Calculations on La in place of Ta in the a-Ta2O5 stack between TiN(001) electrodes, with an added 5.2 O/nm² (interface 1, 2.9 Å from the electrode's outermost plane, site bonded to 1 N and 6 O, 8.6×10¹³ /cm²) with r²SCAN (remark: one site in one model; includes a wider rearrangement of the stack; not checked against measurements) yield a formation energy at the electrode's Fermi level (against double hcp La and bcc Ta) of -1.56 eV. Calculations on Al in place of Ti in the a-ZrO2 stack between TiN(001) electrodes, with an added 5.2 O/nm² (electrode plane in contact with the oxide, interface 1, first shell of 5 N + 1 O, defect coverage 8.6×10¹³ cm⁻²) with LAK (remark: one site in one model; not checked against measurements) yield an E_form at the electrode's E_F, chemical potentials from fcc Al and hcp Ti of 1.56 eV. With LAK, we obtain for La in place of Al in the a-Al2O3 stack between TiN(001) electrodes, with an added 5.2 O/nm² (site in the amorphous Al2O3 film with 6 O bonds, 6.3 Å from the electrode's outermost plane at interface 1, 8.6×10¹³ cm⁻²) (remark: one site in one model; includes a wider rearrangement of the stack; not checked against measurements) a formation energy at the electrode's Fermi level (against double hcp La and fcc Al) of 2.00 eV. Calculations on Si on Ti's site in a stack of amorphous HfO2 between TiN(001) electrodes (in the electrode's outer plane at interface 1, at a site bonded to 5 N + 1 O, 8.6×10¹³ per cm²) with HSE06 (remark: one site in one model; a hybrid's energy for a metal is a doubtful reference; not checked against measurements) yield a formation energy with electrons exchanged at the electrode Fermi level and atoms exchanged with silicon and hcp titanium of 3.72 eV. Calculations on Y_Al in the Ru(0001)/a-Al2O3/Ru(0001) stack (interface 1, 2.4 Å from the electrode's outermost plane, site bonded to 3 O and 2 Ru, 10.5×10¹³ /cm²) with HSE06 (remark: one site in one model; run without spin; a hybrid's energy for a metal is a doubtful reference; not checked against measurements) yield a formation energy at the electrode's Fermi level (against hcp Y and fcc Al) of -0.37 eV.